Computed values

HSE06 hybrid DFT predicts that Cu4SO3 (I-42m) has a calculated band gap of 0.0 eV.